We ran r2SCAN+rVV10 on Tl3PbCl5 (space group No. 76) and found that its average electron effective mass is 0.88 m_e.
When ZrMnZn17 (space group No. 160) is calculated with DFT-r2SCAN, the volume per atom is 14.8 A^3/atom.
When Sm2O2Se (space group P-3m1) is calculated with DFT-r2SCAN, the C11 is 188 GPa, the C12 is 81.8 GPa, the C13 is 72.4 GPa, the C33 is 193 GPa, the C44 is 72.5 GPa and the C14 is -1.8 GPa.
When Ag2HgGeTe2S2 (space group No. 42) is calculated with r2SCAN+rVV10, the position of the reflectivity dip is 390 nm and the minimum reflectance of the dip is 28 %.
We ran DFT-r2SCAN on TiV2Pt9 (space group P4/mmm) and found that its principal EFG component V_zz at the Ti site is -0.27 ×10²¹ V/m², its EFG asymmetry parameter η at the Ti site is 0.00, its size of the Ti NMR quadrupolar coupling C_Q is 1.61 MHz, its max. NQR freq. (Ti) is 0.346 MHz, its principal EFG component V_zz at the V site is 0.31 ×10²¹ V/m² and its EFG asymmetry parameter η at the V site is 0.00.
We ran r2SCAN+rVV10 on MgSnTe2 (space group No. 156) and found that its VB1–VB2 splitting is 1.08 eV.
We ran DFT-r2SCAN on CrPd3Pt4 (space group No. 139) and found that its average QTAIM charge of Cr is 1.19 e, its average QTAIM charge of Pd is 0.04 e and its average QTAIM charge of Pt is -0.33 e.
When RbFeCl4 (space group No. 62) is calculated with r2SCAN+U+rVV10, the computed smallest valence-to-conduction band separation at the same k-point is 2.82 eV.